Calculated properties

Compound	System	Functional	Remark	Result
CH3C(C)C(CH)CH3 adsorbed on Ru(0001)	-	rev-vdW-DF2	-	Bader net charge Q_ads -0.84 e; adsorption-induced work function shift Δφ for a surface area of 1.02 nm² per adsorbate -0.79 eV; highest harmonic vibrational frequency of the adsorbate 3025 cm^-1
SiFI adsorption on Si-terminated MnP-type RhSi(011), axes ordered b < a < c	-	rev-vdW-DF2	-	Bader net charge Q_ads 0.35 e; adsorption-induced work function shift Δφ for a surface area of 1.58 nm² per adsorbate -0.01 eV; highest harmonic vibrational frequency of the adsorbate 824 cm^-1
CC(C)O_ads on molybdenum (321)	-	rev-vdW-DF2	-	Bader net charge Q_ads -2.41 e; adsorption-induced work function shift Δφ for a surface area of 1.11 nm² per adsorbate 0.21 eV; highest harmonic vibrational frequency of the adsorbate 1130 cm^-1
atomic O adsorbed on Al-terminated RuAl(100) precovered with 14.0 O per nm²	lateral cell area: 1.07 nm²	rev-vdW-DF2	the surface itself rearranges; the layer rearranges into a lower form than its reference; may include a further rebuilding of the surface	Bader net charge Q_ads -1.61 e; change in work function due to adsorption -0.04 eV; highest harmonic vibrational frequency of the adsorbate 574 cm^-1